{"compound": "Rb2K2Co3O5", "space_group": "P-1", "method": "r2SCAN", "total magnetic moment per atom [μB per atom]": 0.00}
{"compound": "CoTeO3F", "space_group": "P21/c", "method": "PBE+U", "total magnetic moment per atom [μB per atom]": 0.00}
{"compound": "Eu5NiSn3", "space_group": "P63/mcm", "method": "PBE+U", "total magnetic moment per atom [μB per atom]": 3.92}
{"compound": "CsKMnF4", "space_group": "I4mm", "system": "cell parameters taken from RbKMnF4", "method": "PBEsol+U", "total magnetic moment per atom [μB per atom]": 0.71}
{"compound": "CuPF4", "space_group": "Cmmm", "system": "at 8 GPa", "method": "PBE", "total magnetic moment per atom [μB per atom]": 0.02}
{"compound": "TiVO4", "space_group": "Cmmm", "method": "vdW-DF2", "total magnetic moment per atom [μB per atom]": 0.17}
{"compound": "Fe5Ni2", "space_group": "C2/m", "method": "PBE", "total magnetic moment per atom [μB per atom]": 1.86}
{"compound": "V6GaSi", "space_group": "Pm-3", "method": "vdW-DF-cx", "total magnetic moment per atom [μB per atom]": 0.16}
{"compound": "PbRuO3", "space_group": "R3m", "system": "cell parameters taken from PbZrO3", "method": "WC", "total magnetic moment per atom [μB per atom]": 0.38}
{"compound": "Bi2RuCoO6", "space_group": "P4/mmm", "method": "r2SCAN", "total magnetic moment per atom [μB per atom]": 0.45}
{"compound": "Cr4Ga4Al13", "space_group": "F-43m", "method": "PBE", "total magnetic moment per atom [μB per atom]": 0.04}
{"compound": "Hf3CrN4", "space_group": "C2/m", "method": "optB86b-vdW", "total magnetic moment per atom [μB per atom]": 0.10}